HSE06 predicts that PaH2I2 (R-3m) has a calculated smallest direct band-gap energy E_g,dir of 1.31 eV.
GW (G0W0@r2SCAN) predicts that double perovskite La2ZnPtO6 has a calculated smallest direct band-gap energy E_g,dir of 3.41 eV, a QP renormalization factor Z_VBM of 0.76, a renormalisation factor Z at the conduction-band minimum of 0.78, a calculated band gap with SOC of 3.30 eV and a calculated minimum vertical band gap in the presence of SOC of 3.30 eV.
HSE06 gives akimotoite (magnesium metasilicate) (R-3, no. 148) a calculated smallest direct band-gap energy E_g,dir of 8.25 eV and a calculated band gap with SOC of 8.14 eV. In experiments on MgSiO3 (enstatite, Pbca), the band gap is 8.8 eV (300 K, normal-incidence specular reflectance).
HSE06 predicts that Mn3VBr8 (R-3m, no. 166) has a calculated smallest direct band-gap energy E_g,dir of 3.85 eV.
HSE06 predicts that Cu2NpCl6 (P2_1/c, no. 14) has a calculated smallest direct band-gap energy E_g,dir of 2.27 eV.
HSE06 gives MgMnSiO5 (P-1) a calculated smallest direct band-gap energy E_g,dir of 3.33 eV.
HSE06 gives Y3ScO6 (Ia-3, no. 206) a calculated smallest direct band-gap energy E_g,dir of 5.37 eV and a calculated band gap with SOC of 5.36 eV.
HSE06 predicts that tetragonal BaO2 (I4/mmm) has a calculated smallest direct band-gap energy E_g,dir of 3.82 eV and a calculated band gap with SOC of 3.81 eV.